Calculated properties

r2SCAN meta-GGA gives a Zn atom (neighbours O at 1.88, 1.93 and 2.00 Å; nearest metal Zn at 2.63 Å; 1.56 Å from the defect) at an O vacancy with one H 4.0 Å away (charge 0; as H on metal; the missing O was bonded to 1 Ga and 3 Zn; the metals nearest to the vacant site are Zn at 1.6 Å, Zn at 1.7 Å, Zn at 1.8 Å, Zn at 3.5 Å and Zn at 3.5 Å) in a-In–Ga–Zn–O with cation ratio In:Ga:Zn = 1:3:6 (remark: not checked against measurements; a learned potential made the glass; the isotropic part lacks core polarization; this form is never the stable one in HSE06) an isotropic ⁶⁷Zn hyperfine coupling constant of 52.4 MHz, a zinc-67 principal hyperfine parameter A of smallest magnitude of 39.4 MHz, an intermediate-magnitude principal value of the ⁶⁷Zn hyperfine tensor of 48.9 MHz and a ⁶⁷Zn HFC tensor principal value of greatest magnitude of 68.9 MHz.

r2SCAN meta-GGA gives a Zn atom (neighbours O at 1.98, 1.99, 2.03 and 2.04 Å; nearest metal Zn at 2.84 Å; 3.05 Å from the defect) at an O vacancy with one H 3.4 Å away (charge 0; as H on metal; the missing O was bonded to 1 Ga and 3 Zn; the metals nearest to the vacant site are Ga at 1.6 Å, Zn at 1.9 Å, Zn at 2.4 Å, Zn at 2.5 Å and Zn at 3.3 Å) in amorphous Ga-Zn-O with Ga:Zn = 1:5 (remark: not checked against measurements; a learned potential made the glass; the structure isn't a minimum in HSE06; the isotropic part lacks core polarization; this form is never the stable one in HSE06) an isotropic ⁶⁷Zn hyperfine coupling constant of 8.0 MHz, a zinc-67 principal hyperfine parameter A of smallest magnitude of 7.2 MHz, an intermediate-magnitude principal value of the ⁶⁷Zn hyperfine tensor of 7.5 MHz and a ⁶⁷Zn HFC tensor principal value of greatest magnitude of 9.1 MHz.